First-principles data

formula	space group	system	method	remark	result
hydroxylated monoclinic HfO2(-111), with 2.3 terminal OH and 2.3 bridging OH per nm²	-	band of the antisymmetric Mo-O stretch of O bonded to Hf and Mo (mixed with the bend of OH bonded to two Hf; the lower in wavenumber of 2 such; one mode per cell) at the reacting site after the step O-H* + O-MoO2Cl* → (O)2MoO2* + HCl (earlier: MoO2Cl2 binds at O-H and loses Cl as HCl), 1.3 nm² cell	r²SCAN+rVV10	other bonds also changed, which the equation doesn't show; the product may have lower forms	mean length of the stretching bonds 1.821 Å; Cartesian force constant between the bond's two atoms (along the bond) 25.7 eV/Å²; share of the named motion in the band 41 %
metal-insulator-metal stack (amorphous ZrO₂, TiN(001) electrodes, O excess of 5.2 atoms/nm²)	-	O atom (bonded to 1 Ti at 1.87 Å and 2 Zr at 2.12 to 2.22 Å; 2.8 Å from the defect's centre; 1.9 Å into the amorphous ZrO2 from the electrode's outer plane) at F on O's site (1.9 Å into the amorphous ZrO2 from the electrode's outer plane) in a stack	r²SCAN ΔSCF	atoms' shifts narrowly missed their lab check; one small model of the interface	core-level O 1s binding-energy shift (relative to the same atom without the defect) 0.14 eV
rutile germanium dioxide	P4₂/mnm	silver-on-germanium substitution, charge -1, spin 1, about D2h symmetry, nucleus: O with 3 Ge at 1.86 to 1.90 Å, 4.38 Å from the atom with the most spin, mean of 2 alike	DD-PBE0 on HSE06 geometries	-	isotropic ¹⁷O hyperfine coupling a -6.81 MHz; axial ¹⁷O hyperfine coupling b (A∥ = a + 2b) -1.37 MHz; quadrupole coupling eQVzz/h of ¹⁷O 7.74 MHz; net spin on the atom (in its Voronoi cell) 0.015 electrons
Ir(111), with a quarter layer of O in fcc hollows (2×2)	-	Si atom (bonded to 4 Br, and to O and Ir of the surface) of intact adsorbed SiBr4, coverage 0.98 per nm²	PBEsol ΔSCF on r²SCAN+rVV10 geometries	not checked against measurements; at best metastable, as a reacted form is lower	core-level Si 2p3/2 binding-energy shift (relative to Si bonded to 4 Br in gaseous SiBr4, after adding the adsorbate-free surface's work function) -2.41 eV
gaseous P(SMe)3⁺	-	doublet, cation of: tris(methanethiolato)phosphine	ωB97X-D3(BJ)	-	P-S distance (center to ligand) 2.030 Å; S-P-S angle 110 degrees
amorphous Ga-Zn oxide (Ga:Zn = 2:1)	-	O atom (bonded to 2 Ga and 1 Zn; 1.66 Å from the defect) at interstitial H (charge -1; as a hydroxyl; nearest metals Ga at 2.4 Å, Ga at 2.4 Å, Ga at 2.7 Å, Zn at 2.8 Å and Ga at 3.1 Å)	HSE06 on r²SCAN geometries	such values missed their lab check; a learned potential made the glass; metals trap two of the electrons; includes a lasting rearrangement of the glass; the sign means little, as η is near 1	quadrupole coupling C_Q of ¹⁷O 3.97 MHz
gas-phase dissociative electron attachment e⁻ + BCl2(OPh) → BCl2⁻ + OPh	-	-	CCSD(T)//ωB97X-D3(BJ)	not checked against measurements	thermochemical threshold energy at 0 K 3.57 eV
aqueous cleavage of the Si-P bond in SiH₂(OH)-PH₂ (cluster model of phosphorus-doped silicon) by NH₂O⁻	-	3 additional explicit water molecules, 1 M etchant, associative mechanism	B3LYP-D4/C-PCM	this method missed its lab check	Gibbs energy rise at 25 °C (between the two points that set ωB97M-V's barrier) 44.8 kJ/mol
C-type yttrium oxide	-	complex formed by a vacant oxygen site and a germanium-on-yttrium substitution, charge -2, spin 1/2, on the Y site with 6 O at a mean 2.28 Å, about C1 symmetry, nucleus: Y with 5 O at 2.20 to 2.36 Å and 1 Ge at 2.94 Å, 2.94 Å from the atom with the most spin	PBEsol on HSE06 geometries	the isotropic part lacks core polarization	isotropic ⁸⁹Y hyperfine coupling a -47.0 MHz; axial ⁸⁹Y hyperfine coupling b (A∥ = a + 2b) -3.45 MHz
quartz (silica)	P3₂21	complex formed by a hydrogen interstitial and an aluminum-on-silicon substitution, total magnetic moment 1 μB for q = -1 and 0 μB for q = -2	DD-r²SCAN + one-dimensional multiphonon theory with HSE06 coupling	one charge is never the lowest (negative U); the pair isn't bound at some charges; one vibration describes it poorly; the repulsion is overstated; depends on where the coupling is taken; such values missed their lab check badly, and real capture can be far faster	direct multiphonon capture cross-section at 300 K (electron capture at charge -1) 1.1e-17 cm²
reaction of gaseous PtF₆ with 5/4 Si₂H₆(g) to give solid PtSi, 3/2 SiF₄(g) and 15/4 H₂(g)	-	-	CCSD(T) with measured sublimation enthalpies and rev-vdW-DF2's formation energy of the solid	-	reaction enthalpy at 298 K -21.56 eV
hexagonal La2O3	P-3m1	Si on La's site next to a vacancy of O, charge +3, on the O site with 6 La at 2.73 Å and the O site with 4 La at 2.37 to 2.45 Å	r2SCAN	-	Bader charge of O (one atom 4.7 Å from the defect's centre) -1.54 e; Bader charge of La (one atom 4.8 Å from the defect's centre) 2.08 e; Bader charge of O (one atom 5.0 Å from the defect's centre) -1.37 e; Bader charge of O (one atom 5.1 Å from the defect's centre) -1.36 e; Bader charge of La (one atom 5.4 Å from the defect's centre) 2.11 e
gallium zinc oxide (amorphous, 1 Ga per 1 Zn)	-	Zn atom (bonded to 4 O; 3.68 Å from the defect) at an O vacancy (charge 0; the missing O was bonded to 3 Ga; nearest metals Ga at 1.6 Å, Ga at 1.7 Å, Ga at 2.4 Å, Zn at 3.0 Å and Zn at 3.4 Å)	r2SCAN	such values missed their lab check; a learned potential made the glass; the sign means little, as η is near 1	quadrupole coupling C_Q of ⁶⁷Zn 28.4 MHz; field-gradient asymmetry η 0.95
the gas-phase dissociative ionization e⁻ + P(SiMe3)Cl2 → PCl2⁺ + SiMe3 + 2 e⁻	-	-	r²SCAN-D4//ωB97X-D3(BJ)	not checked against measurements	thermochemical threshold energy at 0 K 11.36 eV
one Ti atom adsorbed on 6% biaxially tensile-strained free-standing monolayer h-BN with a single B vacancy	-	-	RPBE on r²SCAN+rVV10 geometries	the same calculation in r2SCAN+rVV10 missed its lab check	energy relative to an adatom on the pristine sheet (at its deepest site) -10.77 eV; energy relative to an adatom on the pristine sheet (at the transition state for passing through) -10.45 eV
In-Ga-Zn oxide (amorphous, 2:1:2 metal atomic ratio)	-	O atom (neighbours Zn at 1.92 Å (which has 4 O), Zn at 1.95 Å (4 O), Zn at 1.96 Å (4 O), In at 2.13 Å (5 O)), quenched structure 5, no defects, broadening of 1 eV, energy axis shifted so the ZnO peak matches experiment	r²SCAN with a full core hole	such values missed their lab check; a learned potential made the glass	onset of the O K-edge absorption (where the cross-section reaches 0.25 Mb) 532.27 eV; centroid of the O K-edge absorption (over 528 to 548 eV) 539.01 eV; peak energy of the O K-edge absorption (1st of 4 peaks) 534.1 eV; peak energy of the O K-edge absorption (2nd of 4 peaks) 537.1 eV; peak energy of the O K-edge absorption (3rd of 4 peaks) 539.2 eV; peak energy of the O K-edge absorption (4th of 4 peaks) 544.1 eV